| Crystal | System | Method | Bader charge of reacting In (TS) [e] | Bader charge of reacting C (TS) [e] |
|---|---|---|---|---|
| bare Ta(110) | reaction InMe3 → InMe2* + Me* (dissociative adsorption), 1.23 nm² cell | r2SCAN+rVV10 | 0.60 | -0.55 |